Calculated properties

compound & space group & case & functional & remark & lattice thermal conductivity in its best direction at 300 K by the Boltzmann equation in r2SCAN+U [W/(m K)] & mean lattice thermal conductivity with one isotope of each element at 300 K by the Boltzmann equation in r2SCAN+U [W/(m K)] & lattice thermal conductivity along a at 300 K by the Boltzmann equation in r2SCAN+U [W/(m K)] & lattice thermal conductivity along b at 300 K by the Boltzmann equation in r2SCAN+U [W/(m K)] & lattice thermal conductivity along c at 300 K by the Boltzmann equation in r2SCAN+U [W/(m K)] \\
\hline
NiTeO4 & I41md & temperature: 300 & r²SCAN+U & without scattering by spins & 19.97 & 19.06 & 17.90 & 17.90 & 19.97 \\